First-principles data

At the DFT-PBEsol level, Au4K2Rb2SSe3 (No. 44) shows a direction-averaged optical dielectric constant of 4.948 and an isotropically averaged refractive index n(λ → ∞) of 2.224.
According to DFT (r2SCAN), Cs3Cu2P2Rb (No. 6) (remark: doubtful) has a direction-averaged optical dielectric constant of 6.092 and an isotropically averaged refractive index n(λ → ∞) of 2.468.
According to DFT-PBEsol, Ca2SnF8 (C2/m) has a direction-averaged optical dielectric constant of 2.299 and an isotropically averaged refractive index n(λ → ∞) of 1.516.
At the DFT-PBEsol level, KTaSe2 (P-6m2) (remark: doubtful) shows a direction-averaged optical dielectric constant of 11.71, a lattice thermal conductivity (κxx + κyy + κzz)/3 at 300 K of 6.146 W/m-K, a lattice thermal conductivity perpendicular to the c axis at 300 K of 7.422 W/m-K, a κL along the c axis at 300 K of 3.594 W/m-K, an average lattice thermal conductivity of the isotopically pure crystal at 300 K of 6.253 W/m-K and an isotropically averaged refractive index n(λ → ∞) of 3.422.